{"compound": "trigonal W2S3Se", "space_group": "#156", "system": "neutral W monovacancy (V_W) (next to 6 S), 24-atom cell, chemical potentials of the pure elements", "method": "SCAN", "remark": "doubtful: it includes the strain energy of another functional's geometry", "E_form [eV]": 6.28}
{"compound": "tetragonal ThGaSi", "space_group": "#119", "system": "neutral Si antisite on the Ga site (Si_Ga), 30-atom cell, chemical potentials of the pure elements", "method": "DFT (PBEsol)", "E_form [eV]": -0.06}
{"compound": "antifluorite dipotassium selenide", "system": "neutral Se monovacancy (V_Se), Se-rich case, periodic cell with 24 atoms", "method": "DFT (LDA)", "E_form [eV]": 3.93}
{"compound": "rhombohedral Mg2SSe", "space_group": "#160", "system": "neutral interstitial O atom (O_i), 32-atom cell, chemical potentials of the pure elements", "method": "DFT (PBEsol)", "E_form [eV]": -0.82}
{"compound": "ZrSi2-type hafnium disilicide", "system": "neutral interstitial C atom (C_i), Hf-rich case, periodic cell with 30 atoms", "method": "DFT (PBE)", "remark": "doubtful: it includes the strain energy of another functional's geometry", "E_form [eV]": 2.73}
{"compound": "hexagonal NbSSe", "space_group": "#187", "system": "neutral Nb monovacancy (V_Nb) (next to 6 Se), 24-atom cell, chemical potentials of the pure elements", "method": "MACE-MPA-0 (machine-learned potential)", "remark": "doubtful: it includes the strain energy of another functional's geometry", "E_form [eV]": 4.38}
{"compound": "rhombohedral Rb2Zr3OF12", "space_group": "#166", "system": "neutral interstitial Rb (Rb_i), 36-atom cell, chemical potentials of the pure elements", "method": "DFT (PBEsol)", "E_form [eV]": 1.06}
{"compound": "monoclinic Ge2Si", "space_group": "#12", "system": "neutral Ge monovacancy (V_Ge) (next to 3 Ge and 1 Si), Ge-rich limit, 36-atom supercell under +0.5% (001) biaxial strain ({311} of the parent cubic lattice)", "method": "PET-OMat-S (machine-learned potential)", "E_form [eV]": 2.73}